the gas-phase reaction SiH3(CH2SiMe3) → SiH2 + SiMe4
functional: transition-state theory on ωB97M-V//PBE0-D3(BJ)
remark: not checked against measurements
log10[k∞(200 °C)/s⁻¹]: -19.2
log10[k∞(300 °C)/s⁻¹]: -13.5
log10[k∞(400 °C)/s⁻¹]: -9.4

the gas-phase reaction Mo(OMe)5 → MoH(OMe)4 + HCHO
functional: transition-state theory on PBE0-D3(BJ)
remark: not checked against measurements; the saddle lies below the separated products
log10[k∞(200 °C)/s⁻¹]: -8.6
log10[k∞(300 °C)/s⁻¹]: -4.8
log10[k∞(400 °C)/s⁻¹]: -2.1

gas-phase reaction AlH2(NHtBu) → AlH + tBuNH2
functional: transition-state theory on CCSD(T)//PBE0-D3(BJ)
remark: not checked against measurements
log10[k∞(200 °C)/s⁻¹]: -17.3
log10[k∞(300 °C)/s⁻¹]: -11.9
log10[k∞(400 °C)/s⁻¹]: -8.2

gas-phase reaction InCl2(OEt) → InCl2(OH) + C2H4
functional: transition-state theory on r²SCAN-D4//PBE0-D3(BJ)
remark: not checked against measurements
log10[k∞(200 °C)/s⁻¹]: -11.3
log10[k∞(300 °C)/s⁻¹]: -6.9
log10[k∞(400 °C)/s⁻¹]: -3.8